Computed values

CaGeF₆ (R3̄)
functional: r²SCAN
high-frequency dielectric constant ε_∞ (r2SCAN): 1.97

CuMnOF₂ (C2/m)
functional: r2SCAN+rVV10
ΔH_f: -1.9 eV/atom

CrTi2O6 (C2/m)
functional: r2SCAN+U
ΔH_f: -2.8 eV/atom

CaUH₅ (P4/mmm)
functional: r²SCAN
calculated bandgap energy: 0.0 eV